Computed values

compound & system & theory & remark & result \\
\hline
amorphous Zr2Al2O7 & F on O's site, mean over sites, Fermi level at the valence band's top, against F2 molecules and O2 molecules & HSE06 & this method failed its lab check; a learned potential made the glass; the carrier often lies away from the defect & E_f (q = 0) 1.03 eV; E_f (q = -1) 5.84 eV \\
P2O5/Al2O3-doped SiO2 glass (12.4 mol% P2O5 and 5.9 mol% Al2O3) & - & r2SCAN+rVV10 & a learned potential made the glass & volumetric mass density 2.33 g cm⁻³ \\
amorphous Al47Hf36La17 oxide & - & r2SCAN+rVV10 & a learned potential made the glass & cv (harmonic, 100 K) 0.148 J/(g K); cv (harmonic, 150 K) 0.225 J/(g K); cv (harmonic, 200 K) 0.290 J/(g K); cv (harmonic, 250 K) 0.340 J/(g K); cv (harmonic, 300 K) 0.378 J/(g K); cv (harmonic, 400 K) 0.428 J/(g K) \\
Si0.91N0.09 glass (2.351 g/cc) & - & r2SCAN+rVV10 & a learned potential made the glass; this method failed its lab check; its conductivities tend to be low & thermal conductivity (Allen-Feldman, 300 K) 0.760 W/mK; thermal diffusivity (300 K) 0.443 mm²/s \\